Relaxed structures from a DFT study of Al on Hf's site next to La on Zr's site in HfZrO4 (Pc); polar orthorhombic phase, Hf and Zr in alternate (001) planes

They can include metastable forms, forms that only their symmetry keeps from distorting, and reference structures, such as a clean host or a free molecule. Many lattices were held, and may come from another functional. Learned potentials proposed many of the starting structures, and made any amorphous part.

A supercell with the defect (1 Al, 23 Hf, 1 La, 96 O and 23 Zr atoms, charge -2), relaxed in r2SCAN:
144
Lattice="-5.2731 -10.1022 5.0861 -5.25 5.0511 -10.1482 5.2808 -5.0511 -10.1641" pbc="T T T"
Zr -0.112 -1.107 -17.85
O -1.349 -4.852 -16.485
O -1.351 0.219 -16.529
O -0.708 -2.181 -15.993
Hf 0.181 -3.864 -15.257
Hf -2.446 -6.231 -15.224
Hf -2.414 -1.133 -15.246
Al -4.962 -8.693 -14.83
O -1.207 -4.867 -13.97
O -3.818 -0.2 -13.966
O -1.178 0.201 -13.986
O -3.825 -5.248 -13.903
O -1.932 -7.22 -13.409
O -4.555 -2.883 -13.383
O 0.636 -2.915 -13.434
O -1.94 -2.159 -13.436
O -4.543 -7.919 -13.235
Zr -2.724 -8.924 -12.659
Zr -0.149 -6.242 -12.694
Zr -2.76 -3.861 -12.671
Zr 2.457 -3.912 -12.727
Zr -0.133 -1.187 -12.707
Zr -2.776 1.193 -12.691
Zr -5.4 -6.191 -12.641
O 3.763 -4.984 -11.567
O -3.997 -10.304 -11.433
O -1.362 -9.932 -11.414
O -4.019 -5.239 -11.36
O 1.177 -5.231 -11.415
O -1.411 -4.871 -11.397
O -4.025 -0.203 -11.406
O -1.392 0.179 -11.434
O -0.711 -7.253 -10.859
O -3.345 -2.856 -10.851
O 1.898 -2.85 -10.899
O -0.73 -2.198 -10.883
O -3.293 -7.939 -10.799
O -5.922 -7.222 -10.785
O -5.96 -2.181 -10.83
O -3.302 2.146 -10.828
Hf -2.431 -11.288 -10.152
Hf -5.042 -8.934 -10.153
Hf 2.842 -6.183 -10.2
Hf 0.182 -3.87 -10.166
Hf -2.449 -1.159 -10.166
Hf -5.065 1.179 -10.156
Hf 0.199 -8.933 -10.124
Hf -2.433 -6.236 -10.118
Hf -5.078 -3.874 -10.123
O 4.15 -4.742 -9.001
O -3.848 -10.325 -8.898
O -1.27 -9.834 -8.918
O -3.82 -5.237 -8.862
O 1.464 -5.221 -8.907
O -6.462 -4.87 -8.853
O -1.179 -4.859 -8.879
O -3.816 -0.184 -8.882
O -6.408 0.201 -8.864
O -1.197 0.198 -8.923
O -2.031 -12.362 -8.425
O 3.359 -7.139 -8.362
O 0.713 -2.873 -8.37
O -1.93 -2.173 -8.364
O -4.551 2.221 -8.371
O -4.54 -7.953 -8.323
O 0.717 -7.904 -8.332
O -7.179 -7.229 -8.319
O -1.93 -7.19 -8.285
O -4.565 -2.887 -8.323
O -7.227 -2.161 -8.285
Zr -0.15 -1.178 -7.657
Zr -2.749 -8.957 -7.607
Zr 2.539 -8.851 -7.593
Zr -5.396 -6.257 -7.597
Zr -0.129 -6.224 -7.6
Zr -8.075 -3.971 -7.592
Zr -2.771 -3.865 -7.602
Zr 2.5 -3.857 -7.63
Zr -5.421 -1.188 -7.6
Zr -2.787 1.204 -7.625
La -0.037 -11.451 -7.481
O -9.191 -5.365 -6.398
O -1.404 0.169 -6.392
O -4.043 -10.289 -6.349
O -4.019 -5.247 -6.318
O 1.238 -5.198 -6.344
O -6.62 -4.852 -6.295
O -1.398 -4.85 -6.319
O -4.032 -0.191 -6.337
O 1.372 -10.148 -6.216
O -1.443 -9.9 -6.212
O -3.354 -7.894 -5.78
O 1.895 -7.807 -5.801
O -5.988 -7.244 -5.789
O -0.709 -7.227 -5.773
O -3.366 -2.854 -5.804
O 1.931 -2.885 -5.751
O -6.015 -2.202 -5.763
O -0.71 -2.202 -5.834
O -3.367 2.186 -5.81
O -8.769 -2.857 -5.732
O -0.757 -12.431 -5.377
Hf -5.075 -8.93 -5.101
Hf -7.737 -6.199 -5.083
Hf -2.449 -6.222 -5.074
Hf -5.081 -3.886 -5.069
Hf 0.177 -3.861 -5.057
Hf -2.442 -1.172 -5.099
Hf -2.433 -11.328 -5
Hf 0.186 -8.898 -5.038
O -9.112 -5.096 -3.872
O -1.201 0.156 -3.893
O -3.851 -10.283 -3.83
O -1.196 -9.88 -3.755
O -3.826 -5.236 -3.799
O -6.457 -4.865 -3.795
O -1.197 -4.875 -3.804
O -3.856 -0.224 -3.827
O -4.576 -7.94 -3.277
O -1.931 -7.216 -3.265
O -4.585 -2.89 -3.258
O -1.931 -2.213 -3.333
O -7.223 -7.186 -3.24
O 0.677 -2.921 -3.224
O -2.013 -12.168 -3.061
Zr -2.779 -8.922 -2.552
Zr -5.405 -6.241 -2.524
Zr -0.156 -6.226 -2.531
Zr -2.783 -3.85 -2.522
Zr -0.146 -1.148 -2.528
O -4.016 -10.318 -1.302
O -1.395 -9.881 -1.217
O -4.045 -5.241 -1.234
O -1.414 -4.869 -1.244
O -3.347 -7.892 -0.774
O -5.986 -7.272 -0.715
O -3.364 -2.814 -0.742
O -0.721 -2.215 -0.717
Hf -5.069 -8.987 -0.064
Hf -2.435 -11.301 -0.013
Hf -2.454 -6.232 0.022
O -3.843 -10.424 1.208
O -3.72 -5.108 1.242
O -4.461 -8.157 1.666

A supercell with the defect (1 Al, 51 Hf, 1 La, 208 O and 51 Zr atoms, charge -2), relaxed in r2SCAN:
312
Lattice="-5.2654 -15.1533 0.008 0.0231 5.0511 -15.2342 15.7886 0 5.0542" pbc="T T T"
O -3.841 -10.155 -14.032
O -1.197 -4.856 -13.963
O 1.447 -0.187 -13.966
O -1.177 0.222 -13.96
O 0.697 -7.941 -13.411
O -1.928 -7.208 -13.397
O 0.705 -2.886 -13.414
O -1.922 -2.153 -13.41
O 0.723 2.205 -13.433
O 3.318 2.919 -13.401
Zr -2.737 -8.915 -12.664
Zr 2.493 -8.915 -12.698
Zr -0.138 -6.232 -12.694
Zr -2.764 -3.863 -12.673
Zr 2.495 -3.869 -12.701
Zr -0.136 -1.176 -12.698
Zr 5.134 -1.192 -12.703
Zr 2.497 1.196 -12.702
Zr 5.128 3.864 -12.703
O -3.997 -10.309 -11.428
O 1.24 -10.294 -11.41
O -1.372 -9.914 -11.394
O 3.855 -9.91 -11.417
O 1.245 -5.242 -11.414
O 6.493 -5.235 -11.425
O -1.384 -4.861 -11.403
O 3.869 -4.857 -11.42
O 1.24 -0.182 -11.425
O 6.504 -0.185 -11.422
O 3.876 0.193 -11.423
O 9.135 0.202 -11.417
O 11.715 4.86 -11.427
O 1.922 -7.91 -10.863
O 7.163 -7.904 -10.894
O -0.702 -7.242 -10.861
O 4.541 -7.241 -10.873
O 1.923 -2.858 -10.869
O 7.176 -2.838 -10.867
O -0.707 -2.19 -10.866
O 4.554 -2.191 -10.875
O 9.821 -2.176 -10.861
O 1.94 2.182 -10.858
O 7.187 2.193 -10.873
O 12.458 2.218 -10.889
O 4.562 2.857 -10.872
O 9.811 2.861 -10.876
O -3.299 -7.936 -10.795
O 9.779 -7.374 -10.464
Hf -2.438 -11.277 -10.153
Hf 0.194 -8.93 -10.151
Hf 5.451 -8.922 -10.172
Hf 2.823 -6.22 -10.164
Hf 0.191 -3.88 -10.16
Hf 5.465 -3.881 -10.174
Hf 2.823 -1.17 -10.171
Hf 8.087 -1.172 -10.168
Hf 13.362 -1.14 -10.171
Hf 0.186 1.192 -10.176
Hf 5.456 1.173 -10.167
Hf 10.728 1.189 -10.174
Hf 8.084 3.88 -10.168
Hf 13.379 3.92 -10.208
Hf 8.102 -6.271 -10.088
Hf -2.436 -6.223 -10.133
Hf 10.724 -3.849 -10.131
Al 10.818 -8.699 -9.777
O 9.405 -9.8 -9
O -3.825 -10.299 -8.89
O 1.438 -10.293 -8.889
O 6.717 -10.28 -8.911
O -1.192 -9.908 -8.879
O 4.071 -9.91 -8.896
O 1.435 -5.247 -8.893
O 6.685 -5.233 -8.891
O -1.19 -4.862 -8.887
O 4.064 -4.855 -8.9
O 1.434 -0.193 -8.922
O 6.704 -0.185 -8.9
O 11.978 -0.167 -8.903
O 4.074 0.186 -8.906
O 9.341 0.206 -8.9
O 11.961 -5.248 -8.849
O 9.332 -4.818 -8.841
O 5.963 -7.934 -8.354
O 0.697 2.158 -8.357
O 11.239 2.178 -8.352
O 3.345 2.886 -8.354
O 13.876 2.95 -8.355
O 0.703 -7.94 -8.333
O -1.929 -7.211 -8.319
O 3.333 -7.212 -8.343
O 0.702 -2.897 -8.349
O 5.968 -2.885 -8.346
O 11.24 -2.87 -8.329
O 3.328 -2.159 -8.341
O 8.598 -2.148 -8.338
O 5.965 2.165 -8.343
O 8.6 2.892 -8.346
O 11.238 -7.924 -8.177
O 8.521 -7.121 -8.156
Zr -0.15 -1.188 -7.652
Zr 15.664 3.935 -7.713
Zr -0.147 -11.283 -7.607
Zr 5.13 -11.272 -7.627
Zr -2.785 -8.919 -7.599
Zr 2.493 -8.916 -7.616
Zr 7.767 -8.913 -7.638
Zr -0.142 -6.235 -7.606
Zr 5.124 -6.228 -7.626
Zr 10.376 -6.193 -7.588
Zr 2.489 -3.872 -7.622
Zr 7.756 -3.866 -7.62
Zr 5.128 -1.185 -7.627
Zr 10.387 -1.163 -7.626
Zr 2.493 1.179 -7.644
Zr 7.755 1.188 -7.626
Zr 13.036 1.222 -7.639
O 6.517 -10.289 -6.353
O 9.159 -9.892 -6.385
O 1.261 -0.218 -6.393
O 11.773 -0.176 -6.357
O 14.397 0.197 -6.367
O -4.036 -10.296 -6.326
O 1.241 -10.292 -6.334
O -1.401 -9.918 -6.319
O 3.876 -9.909 -6.339
O 1.236 -5.242 -6.332
O 6.506 -5.245 -6.337
O 11.775 -5.237 -6.313
O -1.399 -4.866 -6.333
O 3.872 -4.864 -6.343
O 9.138 -4.834 -6.305
O 6.509 -0.194 -6.343
O 3.884 0.193 -6.346
O 9.136 0.198 -6.345
O -3.331 -12.955 -5.853
O -0.699 -12.293 -5.77
O -3.354 -7.891 -5.802
O 1.927 -7.912 -5.788
O 7.193 -7.929 -5.763
O -0.707 -7.247 -5.781
O 4.559 -7.244 -5.795
O 1.929 -2.878 -5.786
O 7.19 -2.86 -5.788
O 12.448 -2.855 -5.796
O -0.706 -2.206 -5.821
O 4.572 -2.204 -5.806
O 9.825 -2.176 -5.79
O 7.188 2.189 -5.791
O 12.454 2.199 -5.806
O 9.823 2.865 -5.805
O 15.09 2.875 -5.841
O 9.844 -7.213 -5.721
Hf 0.202 1.119 -5.151
Hf -2.447 -11.289 -5.056
Hf 2.821 -11.273 -5.082
Hf 8.106 -11.265 -5.111
Hf 0.188 -8.935 -5.071
Hf 5.458 -8.929 -5.084
Hf 10.735 -8.928 -5.105
Hf -2.451 -6.222 -5.077
Hf 2.821 -6.223 -5.081
Hf 8.087 -6.234 -5.083
Hf 0.184 -3.869 -5.062
Hf 5.456 -3.887 -5.081
Hf 10.712 -3.872 -5.073
Hf 2.833 -1.192 -5.103
Hf 8.084 -1.174 -5.087
Hf 13.346 -1.162 -5.109
Hf 5.448 1.165 -5.084
Hf 10.715 1.177 -5.098
O 9.334 -9.91 -3.854
O 1.427 -0.325 -3.879
O 14.592 0.191 -3.864
O 1.448 -10.294 -3.814
O 6.703 -10.301 -3.83
O -3.728 -10.177 -3.845
O -1.155 -9.924 -3.798
O 4.071 -9.916 -3.819
O 1.439 -5.253 -3.814
O 6.699 -5.248 -3.818
O 11.963 -5.242 -3.813
O -1.196 -4.869 -3.817
O 4.07 -4.87 -3.822
O 9.33 -4.859 -3.802
O 6.695 -0.194 -3.822
O 11.959 -0.189 -3.837
O 4.057 0.179 -3.815
O 9.327 0.193 -3.829
O -4.453 -13.208 -3.413
O 0.69 -13 -3.26
O 3.325 -12.266 -3.268
O 8.594 -12.266 -3.299
O 11.216 -7.952 -3.267
O 0.7 -7.937 -3.259
O 5.951 -7.948 -3.262
O -1.928 -7.204 -3.269
O 3.329 -7.219 -3.266
O 5.967 -2.894 -3.267
O 11.22 -2.885 -3.268
O 3.352 -2.185 -3.276
O 8.588 -2.163 -3.269
O 13.851 -2.168 -3.3
O 11.212 2.163 -3.29
O -1.968 -12.264 -3.21
O 8.578 -7.208 -3.247
O 0.683 -2.925 -3.228
Zr 10.383 -11.285 -2.554
Zr 7.751 -8.928 -2.551
Zr 10.379 -1.179 -2.551
Zr 7.745 1.186 -2.55
Zr 13.006 1.193 -2.565
Zr -0.164 -11.299 -2.528
Zr 5.12 -11.284 -2.545
Zr -2.751 -8.888 -2.501
Zr 2.484 -8.922 -2.539
Zr -0.145 -6.227 -2.54
Zr 5.117 -6.239 -2.539
Zr 10.379 -6.248 -2.539
Zr 2.476 -3.861 -2.536
Zr 7.752 -3.877 -2.541
Zr 13.012 -3.867 -2.549
Zr 5.119 -1.194 -2.535
Zr -0.144 -1.145 -2.525
Zr 2.444 1.084 -2.53
O 1.241 -10.301 -1.256
O 6.494 -10.288 -1.269
O 3.868 -9.909 -1.263
O 9.135 -9.926 -1.302
O 1.236 -5.258 -1.254
O 6.496 -5.244 -1.263
O 11.754 -5.24 -1.27
O -1.396 -4.856 -1.259
O 3.869 -4.87 -1.264
O 9.125 -4.865 -1.254
O 1.336 -0.31 -1.333
O 6.513 -0.198 -1.265
O 11.757 -0.194 -1.283
O 9.127 0.193 -1.273
O 14.386 0.163 -1.332
O -1.36 -9.907 -1.246
O 3.909 0.196 -1.239
O 7.147 -12.954 -0.76
O -3.508 -12.962 -0.655
O 1.897 -12.958 -0.716
O -0.752 -12.306 -0.688
O 4.527 -12.295 -0.724
O 9.808 -12.315 -0.743
O 1.913 -7.915 -0.705
O 7.176 -7.913 -0.72
O -0.723 -7.242 -0.71
O 4.543 -7.244 -0.707
O 9.81 -7.245 -0.705
O 1.948 -2.901 -0.677
O 7.173 -2.862 -0.716
O 12.435 -2.866 -0.737
O -0.714 -2.207 -0.7
O 4.54 -2.193 -0.716
O 9.804 -2.191 -0.722
Hf 0.177 -13.991 0.001
Hf 5.433 -13.981 -0.018
Hf -2.469 -11.287 0.013
Hf 2.805 -11.27 -0.008
Hf 8.079 -11.277 -0.009
Hf 0.176 -8.932 -0.005
Hf 5.447 -8.934 -0.003
Hf 10.705 -8.941 0.016
Hf 2.808 -6.22 -0.005
Hf 8.078 -6.238 0.005
Hf 0.192 -3.867 -0.007
Hf 5.437 -3.88 -0.013
Hf 10.705 -3.881 -0.013
Hf 8.072 -1.172 -0.014
Hf 13.352 -1.179 -0.035
Hf 2.782 -1.142 -0.019
O 9.23 -9.834 1.211
O 11.959 -5.234 1.246
O 11.932 -0.221 1.227
O 9.302 0.184 1.244
O 14.588 0.161 1.167
O -1.211 -14.959 1.279
O 1.413 -10.292 1.263
O 6.656 -10.317 1.254
O 4.043 -9.908 1.256
O 6.683 -5.24 1.254
O 4.053 -4.858 1.258
O 9.321 -4.856 1.258
O 6.681 -0.192 1.255
O 8.475 -12.359 1.714
O 13.855 -2.199 1.744
O 5.877 -13.019 1.8
O 3.291 -12.257 1.811
O 5.958 -7.944 1.807
O 11.214 -7.92 1.817
O 3.317 -7.213 1.816
O 8.569 -7.191 1.842
O 5.939 -2.891 1.808
O 11.203 -2.89 1.803
O 8.567 -2.166 1.806
Zr 7.707 -14.016 2.507
Zr 5.11 -11.291 2.53
Zr 7.76 -8.954 2.54
Zr 10.373 -6.23 2.538
Zr 7.737 -3.875 2.53
Zr 13.011 -3.853 2.519
Zr 10.358 -1.186 2.521
La 10.468 -11.454 2.659
O 14.282 0.074 3.663
O 11.745 -5.208 3.807
O 11.885 -10.161 3.929
O 9.071 -9.896 3.927
O 12.414 -7.817 4.353
